DFT results

wurtzite GaN, Ca-Li pair (CaGa–LiGa), charge -2, spin 1/2, about Cs symmetry, nucleus: Ga with 4 N at 1.92 to 1.96 Å, 4.65 Å from the atom with the most spin, mean of 2 alike by HSE => ⁶⁹Ga quadrupole coupling constant 4.82 MHz, η$_{EFG}$ 0.06, net unpaired spin inside the atomic Voronoi polyhedron 0.002 electrons, PAW-sphere p spin population of the atom 0.002 electrons, d-orbital spin population in the atom's PAW sphere 0.001 electrons
monoclinic Ga$_2$O$_3$, substitutional Se impurity at the O site (SeO), charge +1, spin 1/2, on the O site with 3 Ga at a mean 1.91 Å, about C1 symmetry, nucleus: Ga with 5 O at 1.92 to 2.14 Å and 1 Se at 2.40 Å, 2.4 Å from the atom with the most spin by HSE (remark: this charge is never the stable one) => ⁶⁹Ga quadrupole coupling constant -14.0 MHz, η$_{EFG}$ 0.68, net unpaired spin inside the atomic Voronoi polyhedron 0.000 electrons, s-projected spin magnetization within the atom's PAW sphere -0.002 electrons, PAW-sphere p spin population of the atom -0.003 electrons, d-orbital spin population in the atom's PAW sphere 0.001 electrons